compound	space group	case	functional	remark	result
low-density a-InGaZnO₄ (ρ = 5.53 g/cm³)	-	O atom (bonded to 2 In and 1 Ga; to 2 In and 2 Ga without the defect; 3.04 Å from the defect) at interstitial H (charge -1; as H on metal; nearest metals In at 1.9 Å, In at 2.3 Å, Ga at 3.2 Å, In at 3.2 Å and In at 3.3 Å)	HSE06 on r2SCAN geometries	such values missed their lab check; a learned potential made the glass; usually not the lowest form at this charge	¹⁷O quadrupolar coupling constant C_Q 4.34 MHz
reaction [AlH(CH3)2]3(g) + RuO4(g) → RuAl(s) + 2 Al(CH3)3(g) + 5/4 O2(g) + 3/2 H2O(g)	-	-	ωB97M(2) with measured sublimation enthalpies and rev-vdW-DF2's formation energy of the solid	the same calculation in ωB97M-V missed its lab check	reaction enthalpy at 298 K -1.17 eV
gaseous Ru(CO)4	-	-	PBE0-D3(BJ)	-	μ 0.99 D; ε_HOMO -6.85 eV; theoretical HOMO-LUMO gap 3.72 eV; ZPVE 86.2 kJ mol⁻¹; S⦵ at 298 K 409 J/(mol K)
Y₃Ag₃Ga₈ intermetallic	#71	relaxed using the r2SCAN functional, a the shortest axis and c the longest	LAK + Boltzmann transport with a constant mean free path	the same calculation in r2SCAN missed its lab check	ordinary Hall coefficient R0 at 295 K in a weak field parallel to a (negative for electron-like carriers) -17.3 ×10⁻¹⁰ m³/C; low-field Hall coefficient R0 for H ∥ b at T = 295 K -9.37 ×10⁻¹⁰ m³/C; low-field ordinary RH (295 K, H ∥ c) -7.42 ×10⁻¹⁰ m³/C; ordinary Hall effect (OHE) coefficient averaged over orientations at 295 K (weak field, negative for electrons) -11.4 ×10⁻¹⁰ m³/C
dissociative electron attachment to gas-phase SiCl(OH) yielding Si(OH)⁻ + Cl	-	-	CCSD(T)//ωB97X-D3(BJ)	not checked against measurements	reaction threshold energy from thermochemistry at 0 K 4.19 eV
pristine W(110)	-	ordered monolayer of the thiol C11H22S (R-SH → RS* + ½ H2, R = undec-10-enyl), 3.54 × 10¹⁴ molecules/cm², 1 per cell	rev-vdW-DF2	this kind of calculation missed its lab check; such changes were mostly too negative	WF shift vs. uncoated substrate -1.56 eV
carbon	#227	Bi_C defect, charge state +1, free-carrier scattering neglected, defect concentration 1 × 10²⁰ cm⁻³	r2SCAN + T-matrix and Boltzmann transport	this method missed its lab check on dopants that give free carriers	lattice thermal conductivity (T = 300 K, boundary mean free path Λb = 20 nm) 61.4 W/mK; lattice thermal conductivity (T = 300 K, boundary mean free path Λb = 100 nm) 162 W/mK; lattice thermal conductivity (T = 300 K, boundary mean free path Λb = 1000 nm) 286 W/mK
bare Ru(0001) surface	-	reaction Ta(NMe2)5 → C10H29N5Ta* + H* (by C-H scission; Ta(NMe2)5 = pentakis(dimethylamido)tantalum) at a full inhibitor layer of (dimethylamino)trimethylsilane (bound by SiMe3(NMe2) → SiC5H14N* + ½ H2; 1.9 per nm²), cell footprint 1.57 nm², gas pressure set to 10 Pa	transition-state theory on optB88-vdW//r2SCAN+rVV10	not checked against measurements; an unconfirmed saddle; assumes that the H is carried off; the inhibitors move aside, over an unknown barrier; with estimated vibrations	log10 of the site-normalized net reaction rate in s⁻¹ at 150 °C, with competing channels neglected -4.9; log10 of the site-normalized net reaction rate in s⁻¹ at 250 °C, with competing channels neglected -5.2; log10 of the site-normalized net reaction rate in s⁻¹ at 350 °C, with competing channels neglected -5.4
beta-Si3N4	P63/m	interstitial C, charge +1, spin 1/2, about C1 symmetry, nucleus: C with 2 N at 1.36 to 1.50 Å and 1 Si at 1.82 Å, part of the defect and with the most spin	DD-PBE0 on HSE06 geometries	-	¹³C isotropic hyperfine parameter a_iso 99.1 MHz; ¹³C anisotropic hyperfine parameter b (A∥ = a + 2b) 71.5 MHz; Voronoi spin population of the atom 0.672 electrons
H-adsorbed Ge(100) (θ = 3.1 H/nm², clean starting surface: p(2×2), buckled dimers)	-	reaction 1/2 H2(g) → H(surface), lateral cell area of 1.28 nm²	(RPA+rSE)@PBEsol//r2SCAN+rVV10	r2SCAN+rVV10 missed its lab check on metals	average ΔE of reaction over the coverage range from zero to the present coverage -0.56 eV
OH-terminated amorphous SiO₂ (4.1 OH nm⁻²)	-	reaction [CHO2]* + MoCl5 → Cl* + [CHO2]MoCl4 at a full inhibitor layer of HCOOH (bound by HCOOH + OH* → CHO2* + H2O; 4.1 per nm²), cell footprint 1.45 nm², gas pressure set to 10 Pa	transition-state theory on rev-vdW-DF2//r2SCAN+rVV10	not checked against measurements; an unconfirmed saddle; one patch of a glass that a learned potential made; the slab has a lower form; with estimated vibrations	log10 of the site-normalized net reaction rate in s⁻¹ at 250 °C, with competing channels neglected -4.5; log10 of the site-normalized net reaction rate in s⁻¹ at 400 °C, with competing channels neglected -3.7; log10 of the site-normalized net reaction rate in s⁻¹ at 550 °C, with competing channels neglected -3.1
hydrogenated amorphous silicon carbonitride (SiCN:H) with 21% H (modelled as Si46N32C26H28)	-	reaction Si-N + NH3 → Si-NH2 + H-N of one molecule with one Si-N bond, at one 1.79 Å bond picked for a low transition state and for a low product, with the attacked Si bonded to 1 H and 3 N, and the leaving N to 3 Si at angles of 89° and 120° to the bond, in the product	r2SCAN+rVV10	the glass is a bond-switching model; the molecule falls apart with next to no barrier	Si(attacked)–N(leaving) distance 3.57 Å; Si–N_mol distance at the attacked Si 1.74 Å; distance between the N of the molecule and the transferred H 3.96 Å; distance of the transferred hydrogen atom from the leaving nitrogen atom 1.03 Å
gas-phase ion-pair formation e⁻ + ZrCl4(SMe2) → ZrCl3(SMe2)⁺ + Cl⁻ + e⁻	-	-	B2GP-PLYP-D3(BJ)//ωB97X-D3(BJ)	not checked against measurements	reaction threshold energy from thermochemistry at 0 K 7.32 eV
InAs	F-43m	Be on In's site at the intrinsic stacking fault on (111), charge -1	r2SCAN (VASP)	not checked against measurements; uncertain by about 0.005 eV from the potential step across the fault	dopant segregation energy at the site closest to the fault plane, taken from the side of the polar fault with the lower dopant energy, negative values meaning segregation is favored 0.056 eV; dopant segregation energy at the most favorable site near the fault, taken from the side of the polar fault with the lower dopant energy, negative values meaning segregation is favored 0.031 eV
La_Hf in a stack of (010)-oriented m-HfO₂ between (110)-oriented W electrodes	-	2.6 Å from the electrode's outermost atomic layer at interface 1, bonded to 5 O, 9.4×10¹³ cm⁻²	GGA-PBEsol	one site in one model; only its sign was checked against measurements	ΔΦB,n (> 0 when the effective work function increases) 0.07 eV
bare TiN(100)	-	ordered monolayer of the carboxylic acid C3H6O2 (R-COOH → RCOO* + ½ H2, R = ethyl), 3.74 molecules per nm², 1 per cell	rev-vdW-DF2	not checked against measurements	SAM formation energy per molecule vs the unfunctionalized surface and gas-phase precursor (negative if exothermic) -2.37 eV; reaction energy per unit area relative to the uncoated surface and gas-phase molecules (negative = favorable) -8.8 eV/nm²; work function Φ of the uncoated substrate 3.20 eV
N_O in amorphous In-Ga-Zn-O (In:Ga:Zn = 4:2:3)	-	charge 0, with N bonded to Ga at 1.92 Å, Zn at 2.07 Å, Zn at 2.13 Å, In at 2.30 Å	r2SCAN meta-GGA	a learned potential made the glass	Bader charge q_Bader of that N -1.24 e
AlMe2Cl adsorbate on pristine InP(110)	-	molecular adsorption, coverage 0.68 nm⁻²	RPBE-D3//r2SCAN+rVV10	the same calculation in r2SCAN+rVV10 missed its lab check	binding energy relative to ½ (Me2AlCl)2 in the gas phase (negative = more stable than the free molecule) -0.94 eV
gaseous TaMe	-	name: methyltantalum	B2GP-PLYP-D3(BJ)//ωB97X-D3(BJ)	the singlet is spin-contaminated, so the true gap is probably about twice this	singlet–triplet electronic energy gap (ES − ET) 0.32 eV
dissociative attachment (e + LiF → Li⁻ + F, gas phase)	-	-	ωB97M-V//ωB97X-D3(BJ)	not checked against measurements	reaction threshold energy from thermochemistry at 0 K 5.41 eV
InF3(01-12)	-	reaction In* + 3 F* + HNMe2(g) → In vacancy + InF2(NMe2)(g) + HF(g) at a top In atom (originally bonded to 6 F), 1.17 nm² cell	RPBE//r2SCAN+rVV10	r2SCAN+rVV10 missed its lab check on which materials etch	overall reaction energy per removed atom 3.78 eV
monoclinic HfO₂(1̄11) hydroxylated to 2.3 bridged and 2.3 terminal OH groups/nm²	-	surface Hf atom (bonded to 6 O, and to O of the adsorbate; 1.6 Å below the adsorbate-free surface's top heavy atom; one of 3 alike) beside intact adsorbed W(CO)6, adsorbed at a surface density of 0.76 × 10¹⁴ per cm²	r2SCAN+rVV10	a bond of the surface opens	minimum Hf–O bond length 2.06 Å; maximum bond distance r_max(Hf–O) 2.28 Å; hafnium–oxygen bond distance to the adsorbate 2.22 Å
Cl in place of one Ti atom in the top plane of the Si/Ti-terminated C54-TiSi2(131) surface	-	lattice constants ordered a < b < c, chlorine displaced from the site upon relaxation	r2SCAN+rVV10 on rescaled rev-vdW-DF2 geometries	the same calculation in rev-vdW-DF2 missed its lab check on pure metals; metastable, as the impurity lies lower away from the site; reference state: a host atom moved far off its site; reference state: metastable, as a structure with a displaced host atom lies lower	energy of the impurity at this site relative to the same kind of site 4.6 Å deep (negative means more stable here) -4.78 eV
Cu(cod) adsorbed on Cu(111)	-	cod: 1,5-cyclooctadiene	rev-vdW-DF2	this method missed its lab check	E_form (ref. Cu(s), CH₄(g), H₂(g)) 7.43 eV